decomposition of adsorbed Ru(PF₂)(PF₃) to adsorbed Ru(PF₃) and adsorbed PF₂ on the Ru(0001) surface by optB88-vdW//rev-vdW-DF2 (remark: this method puts whole depositions too far uphill; a bond is so stretched that an adsorbate may be little more than its pieces; a ligand is bound by another atom than usual) => surface reaction energy ΔE, each adsorbate in its own cell -0.06 eV
cyclo[C(CH₂CH₃)(SiH₃)CHCHCHCH]* → EtCp* + SiH₃* on Si-terminated NiSi₂(111) by RPBE//rev-vdW-DF2 (remark: not checked against measurements) => surface reaction energy ΔE, each adsorbate in its own cell -1.01 eV
amorphous SiO2 with 4.1 OH per nm², reaction O-H* + Ru(EtCp)2 → O-Ru(EtCp)* + EtCpH (Ru(EtCp)2 = bis(ethylcyclopentadienyl)ruthenium) at a full inhibitor layer of butyltrihydroxysilane (bound by Si(nBu)(OH)3 + H* → SiC4H11O2* + H2O; 2.8 per nm²), 1.45 nm² cell by rev-vdW-DF2//r2SCAN+rVV10 (remark: not checked against measurements; one patch of a glass that a learned potential made; the slab has a lower form) => adsorbed-product state energy with respect to the isolated reactants 1.68 eV, reaction energy between isolated reactants and isolated products 1.74 eV
the reaction Mo(NH2)F* → Mo(NH)F* + H* on Mo/N-terminated β-Mo2N(001) by RPBE//rev-vdW-DF2 (remark: this method puts whole depositions too far uphill) => surface reaction energy ΔE, each adsorbate in its own cell -0.11 eV
decomposition of adsorbed CHCHCCCHO to adsorbed CCCHO and adsorbed C₂H₂ on the Mo(321) surface by rev-vdW-DF2 (remark: not checked against measurements) => surface reaction energy ΔE, each adsorbate in its own cell -0.75 eV
Ge(110), with one H on each top Ge atom, etch step (*Ge)(*GeH)2GeH + H(g) → (*GeH)2GeH2 + *Ge• (H• breaking the Ge-Ge back bond), 1.36 nm² cell by r2SCAN+rVV10 (remark: not checked against measurements) => E(product) − E(separated reactants) -1.01 eV
the reaction Nb(CH3)3Cl2* + SiH3* → Nb(CH3)3Cl* + SiH3Cl* on Si-terminated NbSi2(10-12) by rev-vdW-DF2 (remark: this method puts whole depositions too far uphill) => surface reaction energy ΔE, each adsorbate in its own cell 0.00 eV
CH₃C(C)OH(ads) → CH₂C(C)OH(ads) + H(ads) on the Ir(211) surface by r2SCAN+rVV10//rev-vdW-DF2 (remark: not checked against measurements) => surface reaction energy ΔE, each adsorbate in its own cell -0.66 eV
elementary step *SiBr₂Cl₂ → *SiBr₂Cl + *Cl on tetragonal-phase MoSi₂(110) with mixed Mo/Si termination by r2SCAN+rVV10//rev-vdW-DF2 (remark: not checked against measurements) => surface reaction energy ΔE, each adsorbate in its own cell -0.57 eV
splitting of CH₃CCH* into CH₃C* and CH* on the Mo₃Si(110) surface with silicon as the outermost layer by optB88-vdW//rev-vdW-DF2 (remark: not checked against measurements) => surface reaction energy ΔE, each adsorbate in its own cell 0.49 eV
Rh(111): cyclo[C(CH)CHCHCHCH]* → cyclo[C(C)CHCHCHCH]* + H* by rev-vdW-DF2 (remark: not checked against measurements) => surface reaction energy ΔE, each adsorbate in its own cell -0.03 eV
Ti(NH₂)I₄(a) → Ti(NH₂)I₃(a) + I(a) on TiN(100)-N/Ti by RPBE//rev-vdW-DF2 (remark: this method puts whole depositions too far uphill) => surface reaction energy ΔE, each adsorbate in its own cell -1.10 eV
a-Al₂O₃ with an OH site density of 7.2 sites/nm², reaction Mo(CO)6 → Mo(CO)5* + CO at a full inhibitor layer of butanoic acid (bound by nPrCOOH + OH* → C4H7O2* + H2O; 4.5 per nm²), less one molecule per cell,, 1.11 nm² of surface per supercell by optB88-vdW//r2SCAN+rVV10 (remark: not checked against measurements; one patch of a glass that a learned potential made; the reference layer relaxed to a lower form; the slab has a lower form) => adsorbed-product state energy with respect to the isolated reactants 0.76 eV, reaction energy between isolated reactants and isolated products 0.85 eV
the reaction SiI3CH2CHCH2* → SiI2CH2CHCH2* + I* on Si-terminated MnP-type RhSi(011) (axes b < a < c) by rev-vdW-DF2 (remark: not checked against measurements) => surface reaction energy ΔE, each adsorbate in its own cell -1.61 eV
CHNH₂* fragmentation step giving NH₂* + CH* on an Al₃Sc(111) slab with an Al/Sc mixed termination by r2SCAN+rVV10//rev-vdW-DF2 (remark: not checked against measurements) => surface reaction energy ΔE, each adsorbate in its own cell -0.54 eV
formation of HiPr-amd* and CH₃O* from iPr-amd* and CH₃OH* on the Co(0001) facet, HiPr-amd: N,N'-diisopropylacetamidine, iPr-amd: N,N'-diisopropylacetamidinate by rev-vdW-DF2 (remark: not checked against measurements) => surface reaction energy ΔE, each adsorbate in its own cell -0.44 eV
the reaction SiBrI2* → SiBrI* + I* on Si-terminated C54-TiSi2(111) by rev-vdW-DF2 (remark: not checked against measurements) => surface reaction energy ΔE, each adsorbate in its own cell -0.19 eV
reaction Cu(iPr-amd)* → Cu* + iPr-amd* on Cu(111), iPr-amd: N,N'-diisopropylacetamidinate by optB88-vdW//rev-vdW-DF2 (remark: this method puts whole depositions too far uphill) => surface reaction energy ΔE, each adsorbate in its own cell 0.20 eV
splitting of CH₂NH* into CH₂* and NH* on the CoSi₂(111) surface with silicon as the outermost layer by rev-vdW-DF2 (remark: not checked against measurements) => surface reaction energy ΔE, each adsorbate in its own cell 0.30 eV
W (110), bare, reaction Hf(NMe2)4 → C8H23HfN4* + H* (by C-H scission; Hf(NMe2)4 = tetrakis(dimethylamido)hafnium) at a full inhibitor layer of (diethylamino)trimethylsilane (bound by SiMe3(NEt2) → SiC7H18N* + ½ H2; 2.0 per nm²), less one molecule per cell,, 1.48 nm² of surface per supercell by r2SCAN+rVV10 (remark: not checked against measurements) => adsorbed-product state energy with respect to the isolated reactants -2.84 eV
β-Si₃N₄ (0001) surface with NH₂ and NH densities of 6.0 and 6.0 nm⁻², respectively, reaction N-H* + CoCp2 → N-Co(C5H5)* + CpH (first ligand exchange), slab model with a 1.50 nm² lateral cell by rev-vdW-DF2//r2SCAN+rVV10 (remark: not checked against measurements; its electronic state is in doubt) => energy of the separated products relative to the separated reactants 1.68 eV, energy of the separated products relative to the separated reactants, at the best site found 1.54 eV, energy cost of desorbing the gaseous product from the surface 0.50 eV
bare amorphous InGaZnO4, reaction AlMe2* → AlMe* + Me* (further dissociation; following AlMe3 → AlMe2* + Me*; the grafted Al is bonded to two O of the surface), slab model with a 1.16 nm² lateral cell by HSE06-D3(BJ)//r2SCAN+rVV10 (remark: not checked against measurements; one patch of a glass that a learned potential made) => E_rxn -0.52 eV
Si(001)-(2×1):H surface, apart from the reacting sites, reaction AsH2* + H* → AsH* + H2(g) (elimination from an adsorbed fragment; the group's H leaves with the other site's H) at neighbouring atoms of two dimers in one row (Si-AsH2 and Si-H), slab model with a 2.36 nm² lateral cell by rev-vdW-DF2//r2SCAN+rVV10 (remark: not checked against measurements; the path's product lies well above the lowest) => E_rxn, adsorbed final state, no desorption 1.98 eV
splitting of surface-bound SiClOCH(CH₂N(CH₃)₂)(CH₃) into surface-bound SiOCH(CH₂N(CH₃)₂)(CH₃) and one chlorine adatom on the NiSi(111) face terminated by both nickel and silicon by RPBE//rev-vdW-DF2 (remark: not checked against measurements) => surface reaction energy ΔE, each adsorbate in its own cell -0.77 eV